Simulation summary

Formula; Space group; Functional; Re ε_r at 633 nm wavelength; ε″(633 nm)
Ca2AgZn4Al3; P-4m2; r²SCAN; -11; 13
Hf3Ni4P4; Immm; r²SCAN; 3.6; 17
La4AuGaO; Cmcm; r²SCAN; -2.0; 17
YMgZn2; Fm-3m; r²SCAN; -0.23; 11
CrMnIr6; P4/mmm; r²SCAN; 5.6; 42
Ni7GaAs2; I4/mmm; r²SCAN; -9.1; 19
TaNb2Mo; P4/mmm; r²SCAN; -2.1; 23
SrRu2GeN; Cmcm; r²SCAN; 2.4; 22
TbNi2Si2; I4/mmm; r²SCAN; -1.4; 9.8
Sr3RhTi2O9; P-3m1; r²SCAN; 6.6; 1.7
YAg2SnSe4; P2/m; r²SCAN; 5.8; 8.2
La8As4PSe3; R-3m; r2SCAN+rVV10; 8.1; 3.1
PtRhTe4; P2/m; r2SCAN+rVV10; -0.12; 25
CuS2; Pnnm; r²SCAN; -1.3; 1.7
Pt3CuAu2; P-3m1; r²SCAN; -12; 19
Sc3MoC3; Cmcm; r²SCAN; 4.1; 14